XeF2/CoSi2(111) adsorption system, bare substrate with Si-Co-Si trilayer termination, coverage 0.91 per nm², reacted: split into Xe (unbound) and 2 × F (on Si), 2 Xe-F bonds opened by r²SCAN+rVV10 → d_min(F_ads-Si_surf) 1.61 angstrom
atomic F adsorbed on Ru/Si-terminated CsCl-type RuSi(110) by rev-vdW-DF2 → d_min(F–Si), adsorbate F to surface Si 1.64 angstrom
atomic fluorine adsorbed on the Si(100)-(2×1) surface with one OH and one H per dimer, all OH groups on the same side of the dimer row, 0.85/nm² coverage by r²SCAN+rVV10 (remark: a bond of the surface opens) → d_min(F_ads-Si_surf) 1.62 angstrom